First-principles data

α-MoTe2, palladium atom occupying a molybdenum lattice site by r²SCAN+rVV10 (remark: this charge state isn't settled) => nearest-neighbour distance d_NN of Pd (neighbour: Te), charge 0 2.68 angstrom, palladium displacement from the lattice site in the 0 charge state 0.07 angstrom, nearest-neighbour distance d_NN of Pd (neighbour: Te), charge -1 2.67 angstrom, palladium displacement from the lattice site in the -1 charge state 0.10 angstrom, nearest-neighbour distance d_NN of Pd (neighbour: Te), charge -2 2.58 angstrom, palladium displacement from the lattice site in the -2 charge state 0.74 angstrom
zinc-blende CdTe, interstitial palladium atom by r²SCAN+rVV10 => nearest-neighbour distance d_NN of Pd (neighbour: Te), charge 0 2.75 angstrom